| Crystal | Case | Theory | Mean polar displacement of the anions from their fluorite sites [Å] |
|---|---|---|---|
| HfO₂ (polar orthorhombic Pca2₁) doped with Sc on 6.25% of the cation sublattice and charge-balanced by vacancies on 1.56% of O sites | (111) film, εxx = εyy = -3%, single SQS cell (Hf₃₀Sc₂O₆₃) | r2SCAN+rVV10 | 0.287 |
| polar orthorhombic (Pca21) HfO2 with Sc on 12.5% of the cation sites and compensating vacancies on 3.12% of the O sites | (111) film at -2% biaxial strain, one quasi-random Hf28Sc4O62 cell | r2SCAN+rVV10 | 0.276 |